Calculated properties

rev-vdW-DF2 predicts that the band of the bend of SiH bonded to three Si (2 modes per cell) at the reacting site after the step Si2H6(g) → Si2H5* + H* (at the two atoms of one dimer (bare Si and bare Si)) on pristine Si(001)(2×1) (A_cell = 2.4 nm²) (remark: the product may have lower forms) has an ω_harm (intensity-weighted mean) of 593 1/cm.
rev-vdW-DF2 predicts that the band of the torsion of OH bonded to Hf (one mode per cell) at the reacting site before the step Hf-O-H* + SiCl4 → Hf-O-SiCl3* + HCl (earlier: HfCl4 binds at O-H and loses Cl as HCl, then H2O replaces the grafted group's Cl with OH, releasing HCl (three times)) on Q³ α-cristobalite SiO₂(101) surface (4.9 SiOH nm⁻²) (A_cell = 1.6 nm²) (remark: such values missed their lab check in r2SCAN+rVV10; less sure, as it couples to atoms that were held) has an ω_harm of 419 1/cm.